First-principles data

monoclinic TiHfGe2O8 (Pm), nitrogen atom occupying an oxygen lattice site (site 7 of 8), 1 in every 32 substituted by DFT (r2SCAN) → substitution energy 4.52 eV
hexagonal AuZr4C2As (P-6m2), tantalum atom occupying a zirconium lattice site (site 2 of 2), 1 in every 16 substituted by DFT (PBEsol) → substitution energy 0.59 eV
hexagonal Sc5Si3 (P6_3/mcm), indium atom occupying a silicon lattice site, 1 in every 12 substituted by DFT (PBEsol) → substitution energy 1.39 eV
rhombohedral Hf2AsP (R3m), zirconium atom occupying a hafnium lattice site (site 2 of 2), 1 in every 26 substituted by r2SCAN+SOC (remark: doubtful: it includes the strain energy of another functional's geometry) → substitution energy -0.38 eV
MgAl2O4 (Cmcm), Ag substituting for Mg, 1 in 10 by DFT (r2SCAN) → substitution energy 6.95 eV
cubic InPd7 (Fm-3m), mercury atom occupying an indium lattice site, 1 in every 4 substituted by DFT (r2SCAN) → substitution energy 1.38 eV
hexagonal SnCuBa (P-6m2), cobalt atom occupying a copper lattice site, 1 in every 8 substituted by DFT (r2SCAN) → substitution energy 0.71 eV
hexagonal AlCuNiZr (P-6m2), sodium atom occupying a zirconium lattice site (8-fold site), 1 in every 8 substituted by r2SCAN+SOC → substitution energy 2.53 eV
tetragonal Al4NiIr2Ru (P4mm), copper atom occupying an iridium lattice site (14-fold site), 1 in every 8 substituted by AM05 (remark: doubtful: it includes the strain energy of another functional's geometry) → substitution energy 1.61 eV
orthorhombic AlGa3Zn4Ca2 (C222), indium atom occupying a gallium lattice site (5-fold site), 1 in every 9 substituted by hybrid DFT (HSE06) → substitution energy 0.37 eV
trigonal ZrHf4S10 (P-3m1), tantalum atom occupying a hafnium lattice site (site 2 of 2), 1 in every 12 substituted by PET-OMat-S+D3(BJ) (machine-learned potential) → substitution energy 1.93 eV
tetragonal Ag2Pd4La (I4/mmm), gold atom occupying a silver lattice site, 1 in every 8 substituted by DFT (PBEsol) → substitution energy -0.35 eV
tetragonal Al4Ga3Ba2Ge (P-4m2), bismuth atom occupying a germanium lattice site, 1 in every 4 substituted by DFT (LDA) (remark: doubtful: it includes the strain energy of another functional's geometry) → substitution energy 0.73 eV
Cr3Si (Pm-3n), Nb substituting for Si, 1 in 8 by MS1 → substitution energy 2.86 eV
Pb3SnSe4 (Pmn21), Sb substituting for Pb (site 1 of 2), 1 in 12 by DFT (r2SCAN) (remark: doubtful) → substitution energy 1.46 eV
CaZrIr4Si4 (P4/mmm), Pt substituting for Ir, 1 in 12 by rev-vdW-DF2 (remark: doubtful: it includes the strain energy of another functional's geometry) → substitution energy 0.05 eV
rhombohedral AgCa2NaBr6 (R3), lutetium atom occupying a calcium lattice site (site 1 of 2), 1 in every 6 substituted by hybrid DFT (HSE06) (remark: doubtful: it includes the strain energy of another functional's geometry) → substitution energy 2.24 eV
MgCd3Hg3S7 (P1), Ga substituting for Hg (site 1 of 3), 1 in 6 by MACE-MPA-0 (machine-learned potential) → substitution energy -1.07 eV
rhombohedral elemental bismuth (R-3m), substitutional strontium impurity, 1 in every 32 substituted by optB88-vdW (remark: doubtful: it includes the strain energy of another functional's geometry) → substitution energy -0.98 eV
tetragonal GaCoSc2 (P4/mmm), aluminum atom occupying a cobalt lattice site, 1 in every 8 substituted by DFT (PBEsol) → substitution energy -0.09 eV
SrAuIn2Ge (I4mm), Hf substituting for Sr, 1 in 5 by DFT (LDA) (remark: doubtful: it includes the strain energy of another functional's geometry) → substitution energy 3.87 eV
trigonal Zn7CdS7Se (P3m1), phosphorus atom occupying a selenium lattice site, 1 in every 4 substituted by DFT (PBEsol) → substitution energy 1.40 eV
orthorhombic B8N3P4As (Pmm2), aluminum atom occupying a boron lattice site (site 1 of 6), 1 in every 32 substituted by hybrid DFT (HSE06) → substitution energy 0.25 eV
Ga8Te4SeS3 (Pm), Bi substituting for Te (site 4 of 4), 1 in 8 by r2SCAN+D3(BJ) (remark: doubtful) → substitution energy 1.48 eV
hexagonal Ag6AuPd (P-6m2), copper atom occupying a gold lattice site, 1 in every 6 substituted by DFT (LDA) (remark: doubtful: it includes the strain energy of another functional's geometry) → substitution energy 0.51 eV
HfWSi (Pnma), Au substituting for Hf, 1 in 8 by hybrid DFT (HSE06) → substitution energy 3.19 eV
triclinic Sn2Li2Se3 (P-1), sodium atom occupying a lithium lattice site, 1 in every 10 substituted by PET-OMat-S (machine-learned potential) → substitution energy 0.48 eV
monoclinic YLaLi2Te4 (P2/m), sodium atom occupying a lithium lattice site (site 2 of 2), 1 in every 8 substituted by DFT (r2SCAN) → substitution energy -0.07 eV
monoclinic Zn2Hg3BeTe6 (Cm), bismuth atom occupying a tellurium lattice site (next to 1 Hg and 3 Zn), 1 in every 18 substituted by MS-B86bl (remark: doubtful: it includes the strain energy of another functional's geometry) → substitution energy 1.62 eV
6R-tantalum(IV) selenide, gold atom occupying a tantalum lattice site (site 1 of 2), 1 in every 8 substituted by r2SCAN+D3(BJ) → substitution energy 3.51 eV
2H-tungsten(IV) telluride, bismuth atom occupying a tellurium lattice site, 1 in every 16 substituted by optB88-vdW → substitution energy 1.61 eV
hexagonal GaYO3 (P6_3cm), titanium atom occupying an yttrium lattice site (site 1 of 2), 1 in every 6 substituted by DFT (PBEsol) → substitution energy 2.60 eV